Calculated properties

TiWMoNi (space group F-43m), (110) surface, 6.6 Å film / SevenNet-0 (machine-learned potential) / surface energy 2.34 J/m2
Sn2CGe(100) surface (space group No. 31), 3.9 Å slab / DFT-LDA / electron affinity 4.08 eV
PdNiSi4(11-20) surface (space group No. 166), 5.9 Å slab / rev-vdW-DF2 (remark: doubtful: it includes the strain energy of another functional's geometry) / surface energy 1.21 J/m2
ZrNiSi2 (space group Pmn21) / PET-OMAD-S (machine-learned potential) / volume 14.0 Å³/atom
MoSeTe (space group Pmn21) / GGA-PBEsol / density of states within about 0.4 eV of the Fermi level 0.341 states/eV per atom
TiNbO4 (space group No. 119), point defect Zr_Ti, substitution level 1/5 / AM05 (remark: doubtful: the smearing may have much effect on the result) / spin polarisation near the Fermi level 28.83 % / net spin moment of the cell 1.94 μB / largest spin moment on one atom 0.322 μB
BAlN2(010) surface (space group No. 31), 15.1 Å slab / DFT-LDA / ionization potential 4.83 eV
Ga2AlAsSb2 (space group No. 22) / r2SCAN meta-GGA / lattice constant a 3.099 Å / lattice constant b 7.513 Å / lattice constant c 22.60 Å / density 6.120 g/cm³ / mean distance to the nearest neighbour 2.710 Å / mean distance from Ga to its 6 nearest neighbours 2.880 Å
SnSiGe2 (space group No. 25), point defect V_Ge^0 (next to 2 Ge and 2 Sn), 32-atom cell, chemical potentials of the pure elements / GGA-PBE (remark: doubtful) / formation energy 1.41 eV
SiO2 (space group No. 46), point defect V_Si^0, 48-atom supercell / GGA-PBEsol / net spin moment of the cell 4 μB / largest spin moment on one atom 0.723 μB
MgZn3F8 (space group No. 71) / GGA-PBEsol / transverse speed of sound in a polycrystal 2.938 km/s / elastic Debye temperature 435.6 K
PtNiSi2(100) surface (space group No. 31), 3.5 Å slab / RPBE / work function 4.46 eV
rutile VO2 (space group No. 136), point defect F_O, 6.25% F doping / HSE06+D3(BJ)-ATM / net spin moment of the cell 9 μB / largest spin moment on one atom 1.062 μB
Hf2Zr2C3N (space group R3m) / r2SCAN meta-GGA / lattice constant a 3.287 Å / lattice constant c 32.16 Å
CoPd(11-20) surface (space group No. 187), 9.3 Å slab / GGA-PBE / work function 4.32 eV
Hf6Al2CN (space group No. 12) / GGA-PBE / density of states within about 0.4 eV of the Fermi level 0.540 states/eV per atom